Calculated properties

As3GaIn3N (Pmm2, #25) was studied in MACE-MPA-0 (machine-learned potential), where its V/N equals 24.1 Å^3/atom. BaSrTi2O6 (Fm-3m) (-2% biaxial strain in the (111) plane) was studied in rigid-ion Morse (force field), where its V/N equals 12.1 Å^3/atom.